{"formula": "AlN(10-10), with one NH2 on each top Al and one H on each top N, after adsorbing 2.2 HCl per nm²", "case": "reaction HCl(g) → HCl(surface, split or whole), 0.93 nm² cell", "xc": "HSE06//r2SCAN+rVV10", "remark": "not checked against measurements", "ΔE_r averaged over coverage from 0 to this value [eV]": -1.42, "interval-averaged reaction energy (coverage from 1.1/nm² to the current coverage) [eV]": -1.49}
{"formula": "initially bare Si0.5Ge0.5(100), with buckled dimers (p(2×2)), after adsorbing 1.6 Br per nm²", "case": "reaction 1/2 Br2(g) → Br(surface), 1.23 nm² cell", "xc": "RPBE//r2SCAN+rVV10", "remark": "r2SCAN+rVV10 missed its lab check on metals; one random arrangement of the alloy", "ΔE_r averaged over coverage from 0 to this value [eV]": -1.73}
{"formula": "clean TiN(100) surface after uptake of 16.8 Cl atoms/nm²", "case": "reaction Cl(g) → Cl(surface), surface unit cell of 0.71 nm²", "xc": "RPBE//r2SCAN+rVV10", "remark": "not checked against measurements; a rebuilt layer, which a real surface needn't reach; the slab may be too thin", "ΔE_r averaged over coverage from 0 to this value [eV]": -2.56}
{"formula": "initially clean Al(111) after adsorption of 4.8 S atoms per nm²", "case": "reaction H2S(g) → S(surface) + H2(g), surface unit cell of 0.83 nm²", "xc": "r2SCAN+rVV10", "remark": "this method missed its lab check", "ΔE_r averaged over coverage from 0 to this value [eV]": -1.82}
{"formula": "rearranged form of fluorinated wurtzite ZnO(10-10), with F, after replacing 0.7 O per nm² by 2 F each", "case": "reaction O(surface) + 2 HF(g) → 2 F(surface) + H2O(g), 1.34 nm² cell", "xc": "rev-vdW-DF2//r2SCAN+rVV10", "remark": "not checked against measurements; a rebuilt layer, which a real surface needn't reach", "ΔE_r averaged over coverage from 0 to this value [eV]": -1.22}
{"formula": "silicon (100) surface, initially bare with p(2×2) buckled dimers, after adsorption of 6.8 × 10¹⁴ HCl molecules/cm²", "case": "reaction HCl(g) → HCl(surface, split or whole), surface unit cell of 1.18 nm²", "xc": "rev-vdW-DF2//r2SCAN+rVV10", "remark": "r2SCAN+rVV10 missed its lab check on metals; a rebuilt layer, which a real surface needn't reach", "ΔE_r averaged over coverage from 0 to this value [eV]": -1.74, "interval-averaged reaction energy (coverage from 5.1/nm² to the current coverage) [eV]": -0.67}
{"formula": "initially clean Cu(100) after adsorption of 7.9 Br atoms per nm²", "case": "reaction Br(g) → Br(surface), surface unit cell of 1.01 nm²", "xc": "r2SCAN+rVV10", "remark": "this method missed its lab check", "ΔE_r averaged over coverage from 0 to this value [eV]": -3.37}
{"formula": "rearranged bare monoclinic HfO2(001) after replacement of 11.4 O/nm² with 2 F each", "case": "reaction O(surface) + 2 HF(g) → 2 F(surface) + H2O(g), surface unit cell of 1.05 nm²", "xc": "RPBE//r2SCAN+rVV10", "remark": "not checked against measurements; a rebuilt layer, which a real surface needn't reach", "ΔE_r averaged over coverage from 0 to this value [eV]": -1.28, "interval-averaged reaction energy (coverage from 8.5/nm² to the current coverage) [eV]": -0.66}